DFT results

r2SCAN+rVV10 predicts that a PtSSe-on-ZrS₂ heterobilayer at a fractional upper-layer shift of 5/6 of the long unit-cell diagonal from the AbC CaB registry, PtSSe ordered S-Pt-Se bottom to top (site labels read bottom to top with capitals for anions, layers strained to one common lattice, AbC AbC stacking at 1/3) (remark: not checked against measurements) has an energy relative to AbC AbC stacking of 65.21 meV per unit cell, an interlayer spacing between the facing atomic planes of 3.345 Å and an electrostatic potential step (vacuum above minus below) of 778.3 mV.

optB86b-vdW predicts that a parallel bilayer of CdI2-type CaBr2 in AbC CaB stacking (sites lettered from the bottom, anions in capitals) (remark: not checked against measurements; sensitive to the choice of valence shells) has an energy relative to AbC AbC stacking of 67.21 meV per unit cell and an interlayer spacing between the facing atomic planes of 3.826 Å.

HSE06-D3(BJ) on r2SCAN+rVV10 geometries predicts that a parallel bilayer of CdCl2 on ZrSe2 in AbC CaB stacking (sites lettered from the bottom, anions in capitals, strained to a common lattice) (remark: not checked against measurements; sensitive to the layer spacing, which this method didn't relax) has an energy relative to AbC AbC stacking of 94.49 meV per unit cell.

r2SCAN+rVV10 gives a parallel bilayer of CdI2-type ZnCl2 on PtS2 with its upper layer shifted 5/12 of the cell's long diagonal from AbC CaB stacking (site labels read bottom to top with capitals for anions, layers strained to one common lattice, AbC AbC stacking at 1/3) (remark: not checked against measurements) an energy relative to AbC AbC stacking of 6.96 meV per unit cell, an interlayer spacing between the facing atomic planes of 3.156 Å and an electrostatic potential step (vacuum above minus below) of 163.1 mV.

HSE06-D3(BJ) on r2SCAN+rVV10 geometries predicts that PtSSe/SnS₂ heterobilayer (top/bottom) in AbC/CaB stacking, upper layer Se-Pt-S bottom to top (stacking sequence read from the bottom up, capital letters denote anions, lattice-matched by strain) (remark: not checked against measurements; sensitive to the layer spacing, which this method didn't relax) has an energy relative to AbC AbC stacking of 132.75 meV per unit cell.